Computed values

* AgAlTe2(103) deposited on WSe2(0001): r2SCAN+rVV10 with HSE06 band edges valence offset (film less substrate) -0.234 eV, conduction offset (film less substrate) 0.313 eV
* Fe(111) on a BAs(111)A substrate, coincidence cell 3: r2SCAN+rVV10 with HSE06 band edges (remark: this method failed a lab check: a barrier's change between two metals on one substrate) electron barrier 0.946 eV, hole barrier 0.809 eV